Calculated properties

Within HSE06 at r2SCAN's lattice, an Al substitutional on Si adjacent to a Si antisite on the Hf site (Al_Si–Si_Hf) in hafnon (hafnium silicate) (charge -2, C1 symmetry, local vibrational mode: the 2nd highest of 2, mainly a stretch of O-Al, in a phonon gap) (remark: its lab check passed, but had no case like this) is found to have a harmonic wavenumber of 816 cm-1. The band of the C-C stretch of CH3 bonded to C (mixed with the rock of CH3 bonded to C; the 2nd highest in wavenumber of 3 such; one mode per cell) at the reacting site after the step O-H* + Mo(NtBu)2(NMe2)2 → O-Mo(NtBu)2(NMe2)* + HNMe2 on Q³ α-cristobalite SiO2(101) surface (4.9 SiOH nm⁻²) (simulation cell of 1.6 nm²) was studied in rev-vdW-DF2 (remark: such values missed their lab check in r2SCAN+rVV10; the product may have lower forms), where its harmonic wavenumber equals 897 cm-1. Interstitial H next to interstitial O in hexagonal La2O3 (P-3m1) (charge -1, at a 6-fold site of O, C2h symmetry, local vibrational mode: the 3rd highest of 5) was studied in PBEsol at r2SCAN's lattice (remark: the structure may be metastable in r2SCAN), where its harmonic wavenumber (70-site cell, one k-point) equals 1110 cm-1. Within rev-vdW-DF2, the band of the O-H stretch of hydrogen-bonded OH bonded to Ga (one mode per cell) at the reacting site after the step O-H* + Si(OEt)4 → O-Si(OEt)3* + EtOH on amorphous InGaZnO4 surface carrying 6.9 × 10¹⁴ OH/cm² (simulation cell of 1.2 nm²) (remark: such values missed their lab check in r2SCAN+rVV10; one small patch, and a learned potential made the glass; the product may have lower forms) is found to have a harmonic wavenumber of 3482 cm-1.